Relaxed structures from a DFT study of these cases:
- an O vacancy with added 2 H near the interface of amorphous SiO2 on amorphous InGaZnO4
- an O vacancy near the interface of amorphous SiO2 on amorphous InGaZnO4

They can include metastable forms and reference structures, such as a clean host or a free molecule. Learned potentials proposed many of the starting structures, and made any amorphous part.

A periodic cell (Ga20In20O149Si35Zn20, charge -2), relaxed in HSE06:
244
Lattice="11 0 0 0 11 0 0 0 26.3236" pbc="T T T"
O 6.761 4.532 0.019
O 7.521 10.051 0.056
Si 9.202 10.056 0.052
O 4.63 10.254 0.182
O 9.724 0.546 0.299
O 6.624 1.901 0.398
Zn 8.734 2.151 0.63
O 4.499 3.722 0.6
Zn 0.433 5.766 0.624
O 1.604 7.403 0.578
Ga 6.167 0.167 0.741
O 1.864 10.244 0.82
In 0.922 1.272 1.006
In 5.399 5.827 0.978
O 9.511 5.969 1.07
O 6.721 7.443 1.098
O 9.838 9.077 1.159
In 8.669 7.564 1.96
Ga 1.092 8.77 1.966
Zn 3.047 3.848 2.084
O 1.17 4.665 2.163
O 9.255 3.007 2.273
O 6.162 10.823 2.5
O 4.39 5.489 2.721
Zn 4.673 9.498 2.79
Ga 10.876 3.516 2.942
O 2.805 8.553 2.854
O 0.007 7.476 3.024
O 6.149 2.899 3.197
O 0.638 10.134 3.321
O 3.671 0.01 3.469
Zn 7.968 2.51 3.601
O 3.481 2.892 3.661
O 8.234 8.576 3.71
Ga 5.564 4.519 3.837
Zn 3.716 7.085 3.781
Zn 0.825 5.934 3.905
Zn 7.485 10.348 3.867
O 7.052 5.646 3.963
In 5.069 1.346 4.085
O 0.729 2.348 4.061
Ga 2.295 10.062 4.153
O 8.682 0.828 4.295
O 5.226 8.265 4.269
O 10.354 4.628 4.455
In 10.749 0.613 4.729
In 10.098 8.27 4.747
O 2.469 6.137 4.921
Zn 6.917 7.442 4.877
Ga 2.437 2.278 5.037
O 6.264 10.989 5.302
In 8.431 4.984 5.409
O 1.857 0.549 5.493
O 4.876 4.698 5.535
O 7.377 3.155 5.631
O 2.709 9.055 5.666
O 8.728 7 5.849
Zn 5.093 9.411 5.92
O 10.515 9.883 5.868
O 4.264 1.986 6.001
O 0.302 7.069 6.082
Zn 10.907 3.614 6.164
Ga 3.199 4.973 6.258
In 7.984 1.212 6.403
O 10.142 1.84 6.4
O 1.921 3.587 6.394
Ga 2.016 7.57 6.473
Ga 5.657 3.495 6.762
O 6.259 7.976 6.898
O 9.515 4.781 7.284
In 2.062 10.497 7.29
O 3.22 6.447 7.394
Ga 10.059 6.653 7.43
Ga 4.537 1.006 7.647
O 6.187 1.83 7.646
O 4.304 10.178 7.566
O 8.135 10.518 7.63
O 6.608 4.906 7.691
Zn 10.027 9.862 7.72
Ga 7.547 8.78 7.928
O 4.066 3.954 7.97
Zn 5.362 6.595 8.029
O 1.677 8.616 8.166
O 2.807 1.264 8.333
O 9.255 8.104 8.304
Zn 10.45 1.7 8.376
Ga 2.455 3.063 8.447
O 8.546 2.217 8.496
O 0.38 10.982 8.513
Ga 7.998 4.02 8.591
O 0.43 6.161 8.724
O 0.637 3.238 8.875
Ga 6.897 1.428 9.405
In 2.3 6.994 9.384
O 4.4 7.624 9.482
Ga 10.797 4.709 9.617
O 6.86 9.004 9.64
O 5.107 0.675 9.716
In 4.795 9.606 9.691
Zn 4.948 4.149 9.865
O 8.962 4.904 9.924
O 6.703 3.249 9.95
Zn 0.962 9.671 10.001
O 3.221 3.076 10.29
O 3.378 5.653 10.615
O 6.194 5.898 10.562
O 2.892 10.111 10.745
O 7.707 0.663 10.89
In 3.188 1.132 10.906
In 8.365 9.606 10.891
O 10.306 10.296 10.865
O 1.369 8.017 11.098
Ga 7.902 5.783 11.224
O 0.503 4.989 11.319
Ga 4.752 6.729 11.302
O 9.781 2.482 11.446
Zn 2.343 4.285 11.505
O 8.934 7.241 11.674
Ga 10.587 0.866 11.818
In 7.758 2.646 11.794
O 1.296 1.533 11.945
O 4.74 8.455 12.075
In 0.126 6.894 12.335
O 5.751 2.496 12.369
Zn 10.559 3.833 12.601
O 7.663 4.597 12.628
In 2.687 8.91 12.7
O 7.554 9.438 12.806
O 3.619 1.127 13.018
O 4.538 5.675 13.102
O 9.94 0.024 13.403
O 2.171 6.855 13.396
Si 5.117 1.524 13.528
O 2.411 4.162 13.455
Zn 8.489 7.858 13.534
Ga 5.749 9.176 13.521
Zn 7.906 0.192 13.612
O 5.923 0.113 13.657
O 10.245 5.484 13.657
O 10.378 8.36 13.686
O 1.363 10.088 13.777
In 1.916 2.034 13.937
In 5.952 4.206 13.864
Si 3.086 5.605 13.896
O 8.231 2.053 13.999
O 10.866 2.663 14.132
Si 10.822 9.846 14.137
O 6.653 7.757 14.439
O 4.083 9.215 14.511
O 5.097 2.523 14.771
Si 9.474 2.503 14.951
Si 9.745 5.407 15.183
O 8.643 6.595 15.425
O 9.085 3.977 15.522
O 6.333 5.281 15.513
O 3.36 5.636 15.496
Si 6.997 6.696 15.629
O 10.325 9.981 15.695
O 2.107 1.956 15.918
O 0.014 5.631 16.14
Si 4.06 9.676 16.071
O 9.725 1.508 16.198
O 5.37 10.593 16.295
O 2.743 10.477 16.52
O 7.881 10.754 16.534
Si 9.489 10.977 16.646
Si 3.551 5.118 17.015
Si 2.465 0.976 17.107
O 4.35 3.739 17.061
O 6.658 7.342 17.07
O 4.238 8.433 17.07
Si 6.49 0.192 17.264
O 6.293 1.791 17.399
Si 0.538 5.498 17.642
O 2.061 4.959 17.655
Si 4.933 2.527 17.922
Si 5.257 7.477 17.869
O 3.772 1.407 17.98
O 4.425 6.105 17.966
O 1.27 0.921 18.193
O 0.488 7.008 18.241
O 9.944 10.729 18.168
O 10.555 4.539 18.509
O 6.415 10.559 18.754
Si 10.931 0.686 19.024
O 10.088 2.044 19.261
O 5.714 8.086 19.308
O 5.312 3.088 19.398
O 2.526 8.116 19.562
Si 1.087 7.383 19.678
Si 10.326 3.546 19.766
Si 5.801 9.609 19.895
O 4.263 9.951 20.285
O 0.281 0.01 20.436
O 3.103 4.015 20.459
O 1.291 6.004 20.465
O 0.107 8.384 20.482
O 0.636 3.509 20.692
Si 4.686 3.847 20.66
O 9.08 4.016 20.703
O 5.26 5.355 20.831
Si 3.272 8.805 20.83
Si 1.743 4.59 21.079
Si 0.567 9.704 21.32
O 6.622 9.777 21.264
O 4.019 7.64 21.675
O 2.128 9.525 21.71
O 4.99 3.005 21.995
Si 4.984 6.396 22.039
Si 8.799 3.917 22.296
O 6.435 6.966 22.411
O 7.531 2.973 22.59
O 1.852 4.87 22.646
O 10.759 9.807 22.69
O 8.851 8.009 22.808
Si 6.678 10.347 22.796
O 6.017 0.817 22.918
O 8.487 5.389 22.925
Si 6.072 2.417 23.025
O 10.123 3.414 23.059
O 8.269 10.572 23.063
Si 7.818 6.839 23.193
O 4.335 5.562 23.276
Si 9.368 9.443 23.378
Si 2.894 5.029 23.866
O 6.03 9.344 23.854
Si 2.227 2.052 24.125
O 5.701 2.896 24.527
Si 10.524 3.45 24.643
O 2.909 3.62 24.628
O 2.373 6.292 24.752
O 7.557 6.867 24.799
O 0.679 2.369 24.95
O 9.617 9.382 24.958
O 2.822 9.015 25.108
O 10.8 4.969 25.191
O 2.789 0.872 25.38
O 9.074 3.194 25.386
In 6.166 8.429 25.646
In 8.634 5.267 25.719
Si 2.76 7.508 25.738
Si 3.028 10.391 25.996
Si 5.806 3.205 26.114
O 4.336 7.239 26.171

A periodic cell (Ga20H2In20O149Si35Zn20, charge +4), relaxed in HSE06:
246
Lattice="11 0 0 0 11 0 0 0 26.3236" pbc="T T T"
O 4.359 7.546 0.028
Si 9.379 10.017 0.044
O 4.128 2.686 0.09
O 7.727 10.018 0.125
O 6.223 4.409 0.155
O 9.941 0.535 0.269
O 6.731 1.844 0.454
Zn 0.448 6.132 0.461
O 1.591 7.725 0.566
O 2.486 0.004 0.674
Ga 6.271 0.088 0.699
O 9.566 6.131 0.931
Zn 8.767 1.935 1.024
O 6.852 7.429 1.04
In 5.352 6.08 1.13
In 0.79 0.912 1.199
O 10.019 9.089 1.214
O 8.613 3.693 1.93
O 0.872 4.89 1.875
In 8.715 7.61 2.031
Ga 0.812 8.713 2.117
O 5.882 10.739 2.415
Ga 10.354 4.038 2.5
O 0.121 2.269 2.595
O 4.228 5.601 2.721
Zn 4.401 9.577 2.846
Zn 2.469 4.744 2.886
O 0.596 10.525 2.893
O 8.509 1.075 3.01
O 2.519 8.718 2.993
H 1.651 2.604 3.105
O 5.614 3.019 3.064
Zn 7.551 2.785 3.331
O 10.725 7.662 3.251
O 2.514 2.898 3.492
Zn 7.478 10.507 3.594
O 7.996 8.648 3.654
O 3.576 0.051 3.804
Ga 5.428 4.646 3.912
O 6.899 5.732 3.858
Zn 3.454 7.257 3.972
In 5.049 1.361 4.131
In 10.332 0.97 4.215
O 10.081 4.752 4.175
Ga 1.99 10.321 4.171
O 4.996 8.335 4.344
Zn 0.369 6.135 4.359
O 2.257 5.902 4.578
Zn 6.732 7.476 4.843
In 9.693 8.482 4.953
O 6.45 0.177 5.178
O 1.319 0.891 5.284
Ga 2.368 2.391 5.282
O 7.038 3.269 5.333
In 8.329 4.933 5.32
O 4.591 4.85 5.523
O 9.584 10.422 5.509
O 9.618 2.261 5.649
O 1.583 9.354 5.667
O 8.472 6.971 5.817
O 4.093 2.163 5.866
Zn 5.154 9.552 5.898
O 0.025 7.185 6.081
O 1.554 3.739 6.227
In 7.789 1.456 6.336
Ga 2.859 5.128 6.28
Zn 10.675 3.446 6.748
Ga 5.291 3.644 6.821
Ga 1.545 7.934 6.783
O 6.164 8.147 6.963
O 3.882 10.414 6.985
O 9.338 4.864 7.246
O 2.768 6.689 7.249
In 1.759 10.831 7.251
Ga 9.782 6.729 7.438
Zn 9.687 10.345 7.515
O 5.962 1.999 7.561
Ga 4.453 0.945 7.747
O 6.447 4.906 7.71
O 3.677 4.183 7.822
O 7.696 10.818 7.854
O 9.184 8.439 7.98
Ga 7.403 8.952 8.044
Zn 5.508 6.598 8.146
O 8.573 2.304 8.245
O 0.044 0.376 8.282
O 2.727 1.396 8.362
O 1.571 8.914 8.379
Ga 7.823 3.993 8.617
Ga 2.418 3.181 8.684
O 0.222 6.401 8.731
O 0.54 3.423 8.826
Ga 6.963 1.126 9.197
Zn 10.222 1.822 9.267
In 2.292 7.039 9.41
O 4.403 7.529 9.432
O 5.143 0.395 9.474
Ga 10.695 4.919 9.626
O 8.844 4.957 9.846
O 6.924 8.802 9.81
O 6.793 2.96 9.907
In 4.899 9.411 10.112
Zn 0.884 9.536 10.118
O 3.293 3.043 10.406
Zn 5.169 3.729 10.62
O 6.098 5.582 10.75
O 3.152 5.692 10.729
O 7.693 0.451 10.768
O 10.333 10.32 10.842
O 2.967 10.05 10.879
In 3.074 1.066 11.009
In 8.437 9.453 11.106
O 9.785 2.283 11.191
O 1.393 7.964 11.183
O 0.349 4.949 11.346
Ga 7.876 5.699 11.289
Ga 4.663 6.509 11.426
Zn 2.198 4.249 11.579
O 8.839 7.197 11.729
In 7.742 2.289 11.773
O 1.274 1.57 11.939
Ga 10.628 0.788 11.982
O 4.818 8.314 12.045
O 5.669 2.494 12.261
Zn 10.164 3.885 12.54
In 0.285 6.806 12.513
O 7.915 4.321 12.556
In 2.731 8.86 12.808
O 7.637 9.38 13.027
O 3.557 1.168 13.068
O 4.599 5.484 13.122
O 5.885 0.051 13.444
O 2.289 6.793 13.445
Si 5.095 1.466 13.473
O 2.385 4.119 13.5
Ga 5.813 9.043 13.546
O 9.911 10.933 13.462
Zn 8.558 7.73 13.661
O 10.439 8.306 13.715
O 1.369 10.099 13.725
O 10.318 5.465 13.772
O 10.741 2.596 13.909
In 6.174 4.069 13.947
O 8.182 1.95 13.966
In 1.847 2.077 14.005
Si 3.159 5.502 13.954
Zn 7.826 0.04 14.078
Si 10.865 9.794 14.182
O 6.629 7.548 14.398
O 4.145 9.118 14.467
O 5.276 2.4 14.738
Si 9.45 2.448 14.891
Si 9.78 5.343 15.289
O 9.053 3.91 15.458
O 3.438 5.563 15.525
O 8.681 6.551 15.468
O 6.438 5.142 15.573
Si 7.024 6.595 15.66
O 10.444 9.938 15.75
O 1.99 1.891 15.969
Si 4.125 9.6 16.039
O 9.821 1.488 16.125
O 5.475 10.486 16.187
O 10.976 5.461 16.329
O 7.956 10.781 16.287
O 2.816 10.436 16.388
Si 9.573 10.974 16.625
O 4.476 3.642 16.991
Si 3.62 4.986 17.028
O 4.273 8.37 17.045
Si 2.468 0.868 17.091
O 6.662 7.272 17.058
Si 6.577 0.112 17.169
O 6.328 1.684 17.4
O 2.139 4.682 17.619
Si 0.661 5.319 17.77
O 3.785 1.329 17.925
Si 4.963 2.429 17.906
Si 5.263 7.396 17.864
O 4.43 6.025 17.973
O 1.325 0.622 18.203
O 9.853 10.767 18.18
O 0.797 6.844 18.312
O 6.671 10.389 18.601
O 10.729 4.429 18.767
Si 0.01 0.467 19.091
O 5.778 8.008 19.276
O 5.263 3.02 19.38
O 10.401 1.896 19.512
O 2.844 8.141 19.54
Si 1.546 7.19 19.685
Si 6.031 9.529 19.799
Si 10.617 3.396 20.003
O 2.082 5.775 20.247
O 4.55 10.03 20.248
O 0.299 10.586 20.401
O 5.318 5.348 20.742
O 0.538 7.953 20.695
Si 4.995 3.758 20.762
Si 3.58 8.865 20.797
O 0.956 3.472 20.895
O 9.439 3.754 21.077
O 6.927 9.614 21.13
O 3.45 3.663 21.225
Si 2.099 4.521 21.227
Si 0.822 9.411 21.359
O 4.43 7.76 21.652
O 2.407 9.524 21.692
O 5.883 3.042 21.89
Si 5.293 6.429 21.939
O 6.842 6.64 22.34
Si 9.248 3.593 22.66
O 1.912 5.226 22.703
Si 6.975 10.126 22.667
O 0.059 9.464 22.769
O 6.324 0.604 22.855
Si 6.558 2.178 23.037
O 8.56 10.263 22.988
O 8.141 2.506 23.07
O 9.155 7.645 23.124
O 8.812 5.032 23.302
O 4.553 5.755 23.251
Si 8.064 6.482 23.359
Si 9.641 9.164 23.42
O 10.626 3.137 23.461
O 6.298 9.091 23.696
Si 3.097 5.368 23.786
H 0.581 5.446 24.224
O 3.157 3.879 24.437
O 5.921 2.686 24.458
O 3.142 1.018 24.694
O 2.572 6.516 24.821
O 7.528 6.518 24.912
Si 10.969 3.427 25.003
O 9.849 9.313 25.02
O 0.346 5.05 25.078
O 2.829 9.255 25.069
Si 2.938 2.528 25.26
In 6.383 8.355 25.526
O 1.281 2.594 25.678
Si 3.348 10.691 25.661
Si 2.831 7.8 25.782
O 9.652 3.314 25.92
Si 5.718 2.902 26.03
O 4.926 10.418 26.004
In 8.298 4.95 26.22

A periodic cell (Ga20In20O150Si35Zn20), relaxed in r2SCAN:
245
Lattice="11 0 0 0 11 0 0 0 26.3236" pbc="T T T"
Si 9.503 10.076 0.114
O 10.149 0.514 0.334
O 7.828 10.062 0.252
O 6.907 1.962 0.541
Zn 9.164 2.078 0.523
O 2.094 2.7 0.65
O 4.729 3.725 0.61
Zn 0.567 5.812 0.558
O 1.604 7.564 0.592
Ga 6.441 0.205 0.774
In 5.455 5.834 0.972
O 9.675 6.11 0.968
O 6.774 7.458 1.102
O 10.105 9.028 1.212
O 2.996 10.764 1.154
O 9.099 3.43 1.889
In 1.702 1.137 1.99
Zn 3.042 3.879 2.008
In 8.707 7.561 1.972
Ga 0.859 8.633 2.068
O 1.115 4.851 2.237
O 5.877 10.791 2.449
O 4.27 5.419 2.684
Zn 4.444 9.461 2.742
Ga 10.644 3.783 2.783
Zn 7.773 2.487 2.897
O 2.606 8.54 2.947
O 0.78 10.402 2.986
O 0.372 2.155 3.177
O 5.952 2.911 3.173
O 10.835 7.546 3.236
O 8.588 0.815 3.283
O 3.112 2.291 3.324
O 8.09 8.53 3.684
Zn 7.452 10.338 3.693
O 7.001 5.648 3.844
Zn 3.604 7.009 3.766
Ga 5.53 4.561 3.859
Zn 0.7 5.957 4.012
In 5.049 1.272 4.066
O 5.099 8.174 4.235
Ga 2.132 10.009 4.239
O 3.843 10.594 4.267
In 10.407 0.704 4.37
O 10.238 4.633 4.411
Zn 6.774 7.41 4.859
O 2.318 6.276 4.99
In 9.819 8.252 4.956
Ga 2.444 2.209 5.091
O 6.442 0.075 5.239
In 8.322 4.87 5.339
O 1.469 0.67 5.38
O 4.652 4.693 5.467
O 7.043 3.253 5.689
O 1.663 9.123 5.721
O 9.719 10.156 5.665
O 9.71 2.039 5.809
Zn 5.033 9.524 5.759
O 4.123 1.958 5.936
O 1.658 3.652 5.945
O 8.45 6.896 5.903
O 0.032 6.992 6.169
In 7.81 1.334 6.345
Zn 10.735 3.581 6.271
Ga 2.977 4.984 6.269
Ga 1.739 7.542 6.574
Ga 5.443 3.537 6.796
O 6.08 8.063 6.922
O 9.361 4.744 7.302
O 3.999 10.172 7.286
In 1.822 10.589 7.286
O 2.986 6.475 7.44
Ga 9.801 6.638 7.513
O 5.989 1.855 7.648
Zn 9.716 10.132 7.624
Ga 4.42 0.902 7.678
O 3.727 3.974 7.78
O 6.383 4.891 7.822
O 7.729 10.692 7.903
Zn 5.283 6.556 8.02
Ga 7.337 8.829 8.007
O 9.117 8.276 8.177
O 8.539 2.189 8.334
O 1.565 8.682 8.318
O 2.707 1.258 8.437
O 0.117 0.112 8.452
Ga 7.854 3.954 8.575
Ga 2.446 3.065 8.685
O 0.601 3.3 8.839
O 0.228 6.269 8.799
Zn 10.291 1.762 9.057
Ga 6.955 1.103 9.209
In 2.227 6.968 9.439
O 4.389 7.456 9.528
O 5.064 0.459 9.624
Ga 10.706 4.753 9.616
O 6.821 8.761 9.787
O 6.782 2.973 9.923
O 8.858 4.864 9.885
In 4.791 9.418 9.949
Zn 0.848 9.52 9.974
O 3.312 3.038 10.416
Zn 5.153 3.763 10.534
O 7.67 0.429 10.804
O 6.094 5.555 10.843
O 3.14 5.666 10.793
O 2.862 9.991 10.82
In 3.146 1.01 10.902
O 10.313 10.176 10.904
In 8.381 9.396 11
O 9.797 2.254 11.179
O 1.328 7.96 11.184
O 0.369 4.87 11.346
Ga 7.886 5.651 11.288
Ga 4.659 6.563 11.377
Zn 2.212 4.198 11.592
In 7.747 2.317 11.74
O 8.847 7.163 11.723
Ga 10.624 0.723 11.889
O 1.29 1.49 11.897
O 4.767 8.359 12.063
O 5.678 2.504 12.292
In 0.201 6.789 12.439
Zn 10.203 3.802 12.511
O 7.911 4.312 12.598
In 2.679 8.846 12.758
O 3.578 1.099 13.021
O 7.601 9.367 12.963
O 4.571 5.548 13.161
O 5.906 0.073 13.523
Si 5.085 1.478 13.488
O 2.39 4.097 13.525
O 2.213 6.788 13.48
Ga 5.769 9.079 13.533
O 9.919 10.951 13.461
Zn 8.519 7.75 13.627
O 10.241 5.439 13.694
O 10.405 8.293 13.729
O 1.364 10.088 13.79
Zn 7.875 0.062 13.911
In 1.859 2.001 13.938
In 6.097 4.109 13.893
O 8.188 1.971 14.015
O 10.773 2.602 13.953
Si 3.12 5.514 13.966
Si 10.84 9.784 14.185
O 6.612 7.606 14.442
O 4.106 9.151 14.504
O 5.178 2.443 14.752
Si 9.47 2.458 14.919
Si 9.786 5.368 15.234
O 9.125 3.924 15.532
O 8.67 6.554 15.467
O 6.422 5.151 15.564
O 3.42 5.576 15.554
Si 7.011 6.607 15.666
O 10.391 9.921 15.756
O 2.092 1.942 15.923
Si 4.099 9.644 16.066
O 9.827 1.48 16.152
O 0.074 5.61 16.157
O 5.422 10.569 16.216
O 7.929 10.778 16.369
O 2.781 10.457 16.485
Si 9.545 10.967 16.642
Si 2.478 0.944 17.1
O 4.44 3.697 17.111
Si 3.603 5.054 17.074
O 6.676 7.268 17.094
O 4.303 8.428 17.093
Si 6.546 0.154 17.198
O 6.33 1.74 17.418
O 2.108 4.85 17.691
Si 0.621 5.486 17.66
Si 5.286 7.443 17.909
O 3.789 1.365 17.98
Si 4.974 2.466 17.979
O 4.434 6.082 18.022
O 1.274 0.842 18.177
O 0.675 7.003 18.238
O 9.886 10.777 18.198
O 10.585 4.594 18.529
O 6.566 10.445 18.648
Si 10.939 0.693 19.045
O 10.164 2.09 19.282
O 5.785 8.041 19.34
O 5.349 2.993 19.473
O 2.701 8.178 19.538
Si 1.28 7.407 19.669
Si 10.37 3.6 19.784
Si 5.972 9.579 19.872
O 4.462 9.999 20.304
O 0.289 0.02 20.464
O 1.534 6.055 20.497
O 0.275 8.39 20.47
O 3.155 3.902 20.56
O 0.673 3.605 20.723
Si 4.746 3.785 20.736
O 9.101 4.08 20.688
Si 3.431 8.869 20.818
O 5.279 5.316 20.863
Si 1.838 4.614 21.131
O 6.865 9.777 21.194
Si 0.693 9.717 21.318
O 4.144 7.689 21.689
O 2.278 9.627 21.659
Si 5.095 6.423 22.033
O 5.06 2.984 22.105
Si 8.867 3.955 22.285
O 6.585 6.927 22.342
O 7.628 2.98 22.596
O 1.954 4.878 22.721
O 10.956 9.755 22.734
Si 6.901 10.323 22.742
O 9 8.007 22.833
O 6.178 0.768 22.884
O 10.247 3.461 22.955
O 8.592 5.392 23.018
Si 6.203 2.366 23.059
O 8.48 10.589 23.062
Si 7.923 6.872 23.213
O 4.442 5.661 23.332
Si 9.547 9.431 23.412
O 6.306 9.24 23.755
Si 2.979 5.23 23.912
Si 10.681 3.49 24.515
O 5.882 2.771 24.601
O 0.883 2.42 24.68
O 2.459 6.536 24.746
O 3.066 3.863 24.796
O 7.654 6.907 24.818
O 9.782 9.365 25.003
O 3.124 1.067 25.161
O 0.004 4.964 25.153
O 9.26 3.169 25.275
O 2.889 9.28 25.29
Si 2.348 2.511 25.38
In 6.352 8.501 25.643
In 8.782 5.254 25.688
Si 2.828 7.721 25.813
Si 3.504 10.666 25.944
O 5.139 10.435 26.016
Si 6.053 3.209 26.152
O 6.919 4.595 26.299
O 4.37 7.395 26.298
